| crystal | method | remark | result |
|---|---|---|---|
| Fd-3m Si(111) on Pm-3m RbAu(110) | r2SCAN+rVV10 with HSE06 band edges | - | barrier height for holes going from Si to RbAu -0.165 eV; barrier height for electrons going from RbAu to Si 0.771 eV |
| film of tetragonal AlInAs2(001) [zincblende (100)] on tetragonal Ba2ZnN2(001) | r2SCAN+rVV10 | - | work of separation 1.29 J/m²; shortest film–substrate distance 2.14 Å; interface dipole potential step ΔV 3.09 eV |
| tetragonal Sr2Nb5O9(001) contact to tetragonal InGaAs2(001) [zincblende (100)] | r2SCAN+rVV10 with HSE06 band edges | this method failed a lab check: a barrier's change between two metals on one substrate | Schottky barrier to the conduction band -0.306 eV; Schottky barrier to the valence band 0.865 eV |
| hexagonal MoSe2(0001) covered by orthorhombic OsSb2(010) | r2SCAN+rVV10 with HSE06 band edges | - | barrier height for holes going from OsSb2 to MoSe2 -0.198 eV; barrier height for electrons going from MoSe2 to OsSb2 -0.715 eV |
| hexagonal WSe2(0001) covered by tetragonal BaAl2Te4(100) | r2SCAN+rVV10 with HSE06 band edges | - | barrier height for holes going from BaAl2Te4 to WSe2 -0.648 eV; barrier height for electrons going from WSe2 to BaAl2Te4 -0.0520 eV |
| film of tetragonal YSi2(001) on orthorhombic Ca3Ti2O7(100) | r2SCAN+rVV10 | - | shortest film–substrate distance 1.74 Å; interface dipole potential step ΔV 3.00 eV |
| film of trigonal BaMg2Bi2(0001) on cubic InP(111)A, lattice match 2 | r2SCAN+rVV10 | - | work of separation 1.04 J/m²; shortest film–substrate distance 2.63 Å; interface dipole potential step ΔV -0.479 eV |
| InP/Ga0.5625In0.4375As heterojunction, pseudomorphic on InP(110) | HSE06 + SOC | - | barrier height for electrons going from InP to Ga0.5625In0.4375As -0.323 eV; barrier height for holes going from InP to Ga0.5625In0.4375As -0.460 eV; calculated bandgap of InP 1.38 eV; calculated bandgap of Ga0.5625In0.4375As 0.601 eV |